Simulation summary

With r²SCAN, we obtain for RbSF5 (space group Pnma) a high-frequency edge of the phonon DOS of 786 cm-1, a highest zone-center longitudinal optical phonon frequency of 786 cm-1, an average phonon frequency ⟨ω⟩ of 281 cm-1, a θD (from mean phonon frequency) of 540 K, a maximum phonon gap of 90 cm-1 and a vibrational energy at 0 K of 52.3 meV atom⁻¹.